Relaxed structures from a DFT study of Pd on Ta's site at the ⟨100⟩ edge dislocation in Ta (Im-3m)

They can include metastable forms and reference structures, such as a clean host or a free molecule. Learned potentials proposed many of the starting structures, and made any amorphous part.

The defect in the perfect supercell (PdTa251), relaxed in PBEsol with the first 46 atoms held:
252
Lattice="22.9729 0 0 11.4865 20.8855 0 0 0 9.2825" pbc="T T T"
Ta 11.487 2.321 0
Ta 11.487 6.962 0
Ta 6.564 9.283 0
Ta 9.846 9.283 0
Ta 13.127 9.283 0
Ta 16.409 9.283 0
Ta 21.332 11.603 0
Ta 24.614 11.603 0
Ta 22.973 13.924 0
Ta 22.973 18.565 0
Ta 11.487 0 2.321
Ta 11.487 4.641 2.321
Ta 9.846 6.962 2.321
Ta 13.127 6.962 2.321
Ta 8.205 9.283 2.321
Ta 11.487 9.283 2.321
Ta 14.768 9.283 2.321
Ta 19.691 11.603 2.321
Ta 22.973 11.603 2.321
Ta 26.255 11.603 2.321
Ta 21.332 13.924 2.321
Ta 24.614 13.924 2.321
Ta 22.973 16.244 2.321
Ta 11.487 2.321 4.641
Ta 11.487 6.962 4.641
Ta 6.564 9.283 4.641
Ta 9.846 9.283 4.641
Ta 13.127 9.283 4.641
Ta 16.409 9.283 4.641
Ta 21.332 11.603 4.641
Ta 24.614 11.603 4.641
Ta 22.973 13.924 4.641
Ta 22.973 18.565 4.641
Ta 11.487 0 6.962
Ta 11.487 4.641 6.962
Ta 9.846 6.962 6.962
Ta 13.127 6.962 6.962
Ta 8.205 9.283 6.962
Ta 11.487 9.283 6.962
Ta 14.768 9.283 6.962
Ta 19.691 11.603 6.962
Ta 22.973 11.603 6.962
Ta 26.255 11.603 6.962
Ta 21.332 13.924 6.962
Ta 24.614 13.924 6.962
Ta 22.973 16.244 6.962
Pd -0.001 0 -0.001
Ta 3.29 -0.001 0.001
Ta 6.573 0.001 0.001
Ta 9.843 0 0
Ta 13.131 0.001 0
Ta 19.684 0.002 -0.001
Ta 4.91 2.315 0.001
Ta 8.203 2.321 0.001
Ta 14.772 2.321 -0.001
Ta 3.278 4.637 -0.001
Ta 6.56 4.638 0
Ta 9.845 4.64 0.001
Ta 13.129 4.64 0
Ta 16.413 4.638 0
Ta 4.921 6.959 -0.001
Ta 8.205 6.961 0
Ta 14.768 6.961 0.001
Ta 18.052 6.959 0
Ta 19.69 9.282 0
Ta 22.972 9.279 -0.001
Ta 26.256 9.281 -0.001
Ta 8.204 11.605 0.001
Ta 11.488 11.607 0.001
Ta 14.769 11.605 0
Ta 18.05 11.606 0
Ta 27.896 11.604 0.001
Ta 9.847 13.927 0.002
Ta 13.128 13.925 0.001
Ta 16.407 13.928 0.001
Ta 19.691 13.925 0
Ta 26.255 13.925 0
Ta 29.539 13.928 0.001
Ta 18.047 16.249 0
Ta 21.331 16.246 0.001
Ta 24.615 16.246 0
Ta 27.9 16.249 0
Ta 31.182 16.25 0.001
Ta 11.488 16.26 0.002
Ta 14.765 16.25 0.001
Ta 13.13 18.562 0.003
Ta 16.398 18.571 0.001
Ta 19.688 18.566 0.001
Ta 26.258 18.565 -0.001
Ta 32.817 18.564 0.002
Ta 1.641 0.003 2.325
Ta 4.908 0.002 2.319
Ta 8.204 0 2.321
Ta 14.77 -0.001 2.321
Ta 18.066 -0.001 2.316
Ta 3.268 2.314 2.317
Ta 6.559 2.319 2.321
Ta 9.845 2.321 2.321
Ta 13.129 2.321 2.321
Ta 16.415 2.316 2.319
Ta 19.706 2.312 2.315
Ta 22.971 2.326 2.325
Ta 4.919 4.638 2.321
Ta 8.202 4.64 2.322
Ta 14.772 4.64 2.321
Ta 18.054 4.637 2.32
Ta 21.335 4.63 2.314
Ta 24.609 4.63 2.315
Ta 6.563 6.961 2.32
Ta 16.411 6.961 2.32
Ta 19.693 6.958 2.321
Ta 22.972 6.957 2.32
Ta 26.253 6.958 2.32
Ta 18.049 9.284 2.32
Ta 21.332 9.282 2.319
Ta 24.614 9.281 2.319
Ta 27.896 9.283 2.32
Ta 6.564 11.603 2.321
Ta 9.845 11.604 2.32
Ta 13.128 11.605 2.32
Ta 16.41 11.604 2.321
Ta 8.208 13.929 2.322
Ta 11.486 13.929 2.322
Ta 14.767 13.928 2.322
Ta 18.049 13.925 2.32
Ta 27.897 13.925 2.32
Ta 16.406 16.25 2.322
Ta 19.688 16.246 2.322
Ta 26.258 16.246 2.321
Ta 29.54 16.248 2.321
Ta 9.85 16.256 2.317
Ta 13.124 16.256 2.318
Ta 11.489 18.56 2.329
Ta 14.755 18.575 2.319
Ta 18.045 18.569 2.322
Ta 21.332 18.565 2.321
Ta 24.615 18.564 2.321
Ta 27.901 18.568 2.318
Ta 31.192 18.572 2.317
Ta 32.819 20.883 2.327
Ta 0.001 0.001 4.641
Ta 3.275 0.001 4.64
Ta 6.557 0.001 4.643
Ta 9.843 0 4.641
Ta 13.131 0 4.641
Ta 16.417 -0.001 4.64
Ta 19.698 -0.001 4.642
Ta 1.632 2.313 4.64
Ta 4.916 2.321 4.643
Ta 8.201 2.321 4.642
Ta 14.772 2.32 4.641
Ta 18.056 2.319 4.64
Ta 21.34 2.311 4.64
Ta 3.277 4.639 4.641
Ta 6.56 4.639 4.641
Ta 9.845 4.641 4.642
Ta 13.128 4.641 4.641
Ta 16.414 4.638 4.641
Ta 19.696 4.638 4.639
Ta 22.97 4.66 4.639
Ta 4.922 6.96 4.641
Ta 8.203 6.961 4.642
Ta 14.77 6.96 4.641
Ta 18.051 6.959 4.642
Ta 21.331 6.962 4.641
Ta 24.614 6.962 4.64
Ta 19.69 9.281 4.641
Ta 22.973 9.283 4.641
Ta 26.254 9.281 4.641
Ta 8.206 11.605 4.642
Ta 11.486 11.603 4.642
Ta 14.768 11.605 4.642
Ta 18.049 11.604 4.642
Ta 27.896 11.603 4.642
Ta 9.846 13.925 4.643
Ta 13.128 13.924 4.642
Ta 16.408 13.928 4.641
Ta 19.689 13.926 4.641
Ta 26.257 13.925 4.641
Ta 29.538 13.926 4.642
Ta 11.49 16.227 4.644
Ta 14.764 16.249 4.643
Ta 18.046 16.249 4.642
Ta 21.331 16.245 4.642
Ta 24.615 16.245 4.641
Ta 27.9 16.247 4.641
Ta 31.183 16.247 4.641
Ta 13.12 18.576 4.643
Ta 16.404 18.567 4.643
Ta 19.688 18.566 4.642
Ta 26.259 18.565 4.641
Ta 29.543 18.566 4.64
Ta 32.828 18.574 4.643
Ta 1.641 0.004 6.956
Ta 4.907 0.002 6.967
Ta 8.204 0.001 6.962
Ta 14.769 0 6.961
Ta 18.065 -0.001 6.963
Ta 21.333 -0.002 6.957
Ta 3.268 2.314 6.966
Ta 6.559 2.318 6.965
Ta 9.845 2.321 6.961
Ta 13.128 2.321 6.961
Ta 16.415 2.317 6.961
Ta 19.705 2.312 6.964
Ta 22.971 2.327 6.954
Ta 4.92 4.638 6.962
Ta 8.202 4.64 6.962
Ta 14.771 4.64 6.961
Ta 18.053 4.637 6.961
Ta 21.335 4.631 6.965
Ta 24.609 4.631 6.965
Ta 6.563 6.961 6.963
Ta 16.411 6.961 6.963
Ta 19.692 6.958 6.961
Ta 22.973 6.958 6.96
Ta 26.252 6.958 6.961
Ta 18.049 9.283 6.962
Ta 21.331 9.281 6.963
Ta 24.614 9.282 6.963
Ta 27.896 9.283 6.962
Ta 6.564 11.603 6.963
Ta 9.846 11.605 6.964
Ta 13.127 11.604 6.963
Ta 16.41 11.603 6.962
Ta 8.207 13.928 6.962
Ta 11.488 13.93 6.963
Ta 14.766 13.928 6.962
Ta 18.048 13.925 6.963
Ta 27.897 13.925 6.963
Ta 19.688 16.246 6.962
Ta 26.258 16.246 6.961
Ta 29.541 16.249 6.962
Ta 9.851 16.256 6.967
Ta 13.125 16.256 6.968
Ta 16.406 16.25 6.962
Ta 11.489 18.561 6.958
Ta 14.754 18.575 6.968
Ta 18.045 18.57 6.964
Ta 21.331 18.565 6.961
Ta 24.614 18.565 6.961
Ta 27.901 18.567 6.962
Ta 31.191 18.573 6.966
Ta 16.401 0 9.281
Ta 1.643 2.323 9.281
Ta 18.062 2.316 9.281
Ta 21.329 2.324 9.28
Ta 19.694 4.636 9.281
Ta 22.972 4.627 9.281
Ta 21.332 6.961 9.281
Ta 24.612 6.96 9.281
Ta 29.55 18.572 9.281
